When an In-for-Pb substitution (InPb) (site 1 of 2) in monoclinic Pb₃Cd₂S₅ in C2/m (substitution level 1/9) is calculated with r²SCAN, the substitutional energy is 0.54 eV.